{"formula": "Al6N3AsP2", "sg": "P31m", "xc": "RPBE+D3", "remark": "doubtful: it includes the strain energy of another functional's geometry", "E_mix (ref. Al2NP and Al2NAs, both P3m1) [meV per atom]": 0.685}